Crystal & Space group & System & Method & Remark & Work function [eV] \\
\hline
AuGeP$_2$ (110) & I$\bar{4}$2d, No. 122 & slab thickness = 9.8 Å & optB88-vdW & - & 5.31 \\
LaNi2SbN & Cmcm & (100) surface, 7.5 Å film & BLYP & doubtful & 3.27 \\